GaCuI2Br2 (C2/m, #12) by LDA (remark: doubtful: it includes the strain energy of another functional's geometry) -> formation energy -0.7 eV/atom
ZrSeTe (P3m1, #156), free-standing 2D crystal, number of layers: 1 by SevenNet-l3i5 (machine-learned potential) (remark: doubtful: it includes the strain energy of another functional's geometry) -> formation energy -1.1 eV/atom
ZrHfN2 (P4/mmm, #123) by rVV10 (remark: doubtful: it includes the strain energy of another functional's geometry) -> formation energy -1.8 eV/atom
Ba4Ge2Se4TeS3 (Pm, #6) by RPBE (remark: doubtful: it includes the strain energy of another functional's geometry) -> formation energy -1.3 eV/atom
Pb3SeTe2 (I4/mmm) by LAK (remark: doubtful: it includes the strain energy of another functional's geometry) -> formation energy -0.5 eV/atom
ilmenite-type MgGeO3 (R-3, #148) by SevenNet-0 (machine-learned potential) -> formation energy -2.2 eV/atom; vs experimental value: MgGeO3 (phase not stated): formation enthalpy -1208.3 kJ/mol (298 K)
PtSn2VS8 (P2, #3) by PBE+D3(BJ) (remark: doubtful: the cell's symmetry or starting geometry may have kept it from a lower structure) -> formation energy -0.6 eV/atom
Ga4In4As7P (Pm, #6) by revTPSS (remark: doubtful: it includes the strain energy of another functional's geometry) -> formation energy -0.2 eV/atom